Simulation summary

crystal & space group & method & result \\
\hline
La4NiSn8 & Pmm2 & DFT (r2SCAN) & elastic constant C44 37.6 GPa; elastic constant C55 38.8 GPa; elastic constant C66 50.0 GPa \\
Y3InN & P6_3/mmc, No. 194 & DFT (r2SCAN) & d_NN(Y–N) 2.39 angstrom; d_NN(Y–In) 3.38 angstrom \\